Crystal, Space group, System, Theory, Remark, Result
substitutional F at the Ti site 1.1 Å below the Si/Ti-terminated Ti5Si3(0001) surface, -, optimized geometry has F off its nominal site, RPBE on rescaled rev-vdW-DF2 geometries, "the same calculation in rev-vdW-DF2 missed its lab check on pure metals; a whole plane shifted sideways, so it may depend on the slab's size; metastable, as the impurity lies over 1 eV lower away from the site", "substitution energy of F for Ti (F referenced to gas-phase HF minus ½ H2, Ti to solid Ti) 1.70 eV; E_segr from a like site at 3.8 Å depth to this site (negative if exothermic) -2.12 eV"
"bare α-quartz SiO2(0001), closed by siloxane bridges", -, "band of the rock of CH3 bonded to N (mixed with the rock of CH3 bonded to C; rock of CH2 bonded to C and N; the higher in wavenumber of 2 such; 5 modes per cell) at the reacting site after the step Hf(NEtMe)4 → Hf(NEtMe)3* + NEtMe*, 1.4 nm² cell", r2SCAN+rVV10, not checked against measurements; the product may have lower forms, IR intensity per cell with the field normal to the surface 9.5 km/mol
a-InZnO (In:Zn = 1:2), -, "Zn atom (bonded to 4 O; 2.52 Å from the defect) at interstitial H (charge -1; as a hydroxyl; nearest metals Zn at 2.4 Å, Zn at 2.5 Å, In at 2.6 Å, In at 2.6 Å and In at 2.8 Å)", DFT-r2SCAN, "such values missed their lab check; a learned potential made the glass; it may ionize in a larger cell; metals trap two of the electrons, and in HSE06 such forms are almost never as stable as charge +1; includes a lasting rearrangement of the glass; the sign means little, as η is near 1", zinc-67 quadrupolar coupling C_Q 13.0 MHz; electric field gradient asymmetry parameter 0.96
reaction TiCpCl3* + Al(CH3)3* → Al(CH3)3Cl* + TiCpCl2* on Al-terminated γ-TiAl(110), -, -, RPBE//rev-vdW-DF2, this method puts whole depositions too far uphill; may include the slab's own magnetism, "reaction energy E_rxn, non-interacting separate adsorbates -0.42 eV"
amorphous HfO2/amorphous In2O3 heterostructure, -, In atom (bonded to 4 O at 2.07 to 2.42 Å and 1 N at 2.10 Å; bonded to the added N; 2.3 Å into the amorphous In2O3 from the interface) at an O vacancy with added NH (charge 0; 1.0 Å into the amorphous In2O3 from the interface) in a stack, HSE06 ΔSCF, atoms' shifts narrowly missed their lab check; one small model of the interface, E_B − ⟨E_B⟩ for In 3d (average taken inside the amorphous In2O3 without the defect) -0.36 eV
intermediate of the gas-phase oxidative addition MoCp(CO)(NO) + H2 → MoH2Cp(CO)(NO), -, "on the singlet surface, new bonds made with the old ones still present", ωB97X-D3(BJ), -, net charge of the first reactant fragment from Hirshfeld population analysis 0.00 e
amorphous InGaZnO4 of low density (5.24 g/cm³), -, "Zn atom (with a share of the trapped electrons; neighbours O at 1.98, 1.99 and 2.02 Å; nearest metal In at 2.66 Å; 4.3 Å from the defect) at interstitial H (charge -1; as a hydroxyl; nearest metals Ga at 2.5 Å, In at 2.6 Å, In at 2.9 Å, Ga at 2.9 Å and In at 3.0 Å)", DFT-r2SCAN, "not checked against measurements; a learned potential made the glass; metals trap two of the electrons, and in HSE06 such forms are almost never as stable as charge +1; includes a lasting rearrangement of the glass; without the cell's charged background, about 0.2 eV higher per unit of positive charge; with the core hole its sign may differ", "ΔE_B(Zn 1s, initial state) with respect to the pristine-film Zn average 0.72 eV; initial-state Zn 1s core-level binding energy shift relative to the same atom in the defect-free structure 0.50 eV"
Cu, Fm-3m, "Si-F pair (Si on Cu's site and F on Cu's site), 108-site supercell, 4.34 Å apart, on lattice sites 4.37 Å apart, sharing 1 host neighbour", PBEsol on rescaled r2SCAN geometries, the same calculation in r2SCAN missed its lab check on indium's pairs in Cu and Ag, pair binding energy (positive when binding is favorable) -0.005 eV
LuPt2Si, Pnma, "r2SCAN-relaxed structure, c < b < a", LAK, -, "specific Sharvin conductance, (111) plane 0.345 ×10¹⁵ S/m²"
disilicon dinitride oxide (Si2N2O), Cmc21, "N_{O}, charge +1, spin 1, about Cs symmetry, nucleus: Si with 4 N at 1.69 to 1.77 Å, 1.77 Å from the atom with the most spin, mean of 2 alike", PBEsol on HSE06 geometries, "HSE06, which gave the structure, may spread the hole too far", Voronoi atomic spin population ρ -0.007 electrons
reaction Ni(Me-amd)2* → Ni(Me-amd)* + Me-amd* on Al/Ni-terminated NiAl(110) precovered with 4.9 CN per nm², -, "1.64 nm² cell, Me-amd: N,N'-dimethylacetamidinate", rev-vdW-DF2, "this method missed its lab check on clean surfaces' barriers; the saddle has no imaginary mode on a rigid slab; the barrier may be too low, as DFT didn't follow the whole path; it binds differently on the clean surface; the clean surface's cell may differ in width", "change in apparent activation energy relative to the clean surface, both measured from the gas phase 0.16 eV"
a-In–Ga–Zn–O with cation ratio In:Ga:Zn = 1:3:2, -, "Zn atom (neighbours O at 1.88, 2.02, 2.09 and 2.09 Å; H at 1.77 Å; nearest metal Ga at 2.88 Å; 1.77 Å from the defect) at interstitial H (charge 0; as H on metal; nearest metals Zn at 1.8 Å, Ga at 2.4 Å, Ga at 2.6 Å, Ga at 3.1 Å and Ga at 3.3 Å)", LAK on r2SCAN geometries, a learned potential made the glass; the isotropic part lacks core polarization; this form is never the stable one in HSE06, ⁶⁷Zn isotropic hf coupling -58.2 MHz; smallest-magnitude principal value of the ⁶⁷Zn hyperfine tensor -36.3 MHz; ⁶⁷Zn hyperfine tensor eigenvalue of second-largest magnitude -63.0 MHz; principal ⁶⁷Zn hyperfine coupling constant of largest magnitude -75.3 MHz
chain-C6 adsorbed on Ir(211), -, chain-C6: a chain of bare carbon atoms, optB88-vdW//rev-vdW-DF2, the same calculation in rev-vdW-DF2 missed its lab check, "formation energy (reference species: CH4(g), H2(g)) 9.65 eV"
pristine molybdenum (110) substrate, -, "C atom (bonded to 3 H and C; C-C 1.50 Å) of intact adsorbed acetone, adsorbate coverage of 0.89 per nm²", r2SCAN+rVV10, -, shortest C-H bond distance 1.09 Å; longest C–H bond length 1.11 Å; vertical position with respect to the top non-H surface atom prior to adsorption 2.8 Å
4H-SiC(0001) with each outermost Si atom capped by a single OH, -, "MoOCl4 adsorbed, 0.98 nm² supercell, gas pressure 10 Pa", transition-state theory on HSE06-D3(BJ)//r2SCAN+rVV10, not checked against measurements; an electron probably moves on adsorption; its electronic state is in doubt; on the hexagonally stacked one of this polytype's two terraces, "log10 of the equilibrium fractional coverage by the intact molecule at 250 °C, ignoring reactions -7.5"
greenockite (cadmium monosulfide), -, Al_{i}, DFT-HSE06, a lower state may be missing; the guest may have taken a host atom's site; a charge may not be stable; this method missed its lab check on levels, "0–0 transition energy for hole capture starting from charge state +2 1.58 eV; lattice reorganization energy λ (h⁺ capture, initial q = +2) 0.52 eV; average phonon energy for hole capture in charge state +2 32 meV; classical energy barrier for hole capture by multiphonon emission at charge +2 0.55 eV; luminescence peak if a centre of charge +2 captures a hole radiatively 1.07 eV; full width at half maximum of the emission band at 300 K for hole capture at charge +2 0.41 eV"